the reaction Ru(PhEt)(chd)* → Ru(cyclo[CH2CHCHCHCHCH])(PhEt)* + H* on Ru(0001) precovered with 5.0 O per nm², 1.59 nm² cell, PhEt: ethylbenzene, chd: 1,3-cyclohexadiene by RPBE//rev-vdW-DF2 (remark: any barrier to entering the layer is left out) → energy of the activated complex relative to the reactant in the gas phase 1.63 eV
the reaction SiH3OC(CH3)(CHC(CH3)(O))* → SiH2OC(CH3)(CHC(CH3)(O))* + H* on Mo(321) by r2SCAN+rVV10//rev-vdW-DF2 (remark: the same calculation in rev-vdW-DF2 missed its lab check; it probably has a faster way to split) → energy of the activated complex relative to the reactant in the gas phase -4.57 eV